Calculated properties

Task: estimate the HSE06 result for the (100) surface of CdZn4S4Se (I-4m2) (3.9 Å film) (remark: doubtful: the cell may not be fully relaxed).
Answer: distance between the film's outermost nuclei 3.304 Å

Q: What does PBEsol give for the (100) surface of KHSe3 (P-1) (18.9 Å film)?
A: The distance between the film's outermost nuclei is 17.15 Å and the shortest distance between two atoms is 1.503 Å.

Q: What does HSE06 give for the (111) surface of Mg2RuH6 (Fm-3m) (15.2 Å film)?
A: The distance between the film's outermost nuclei is 13.49 Å and the shortest distance between two atoms is 1.668 Å.

Q: What does HSE06 give for the (101) surface of Ra2TeH2 (I4/mmm) (12.7 Å film)?
A: The distance between the film's outermost nuclei is 11.21 Å and the shortest distance between two atoms is 2.578 Å.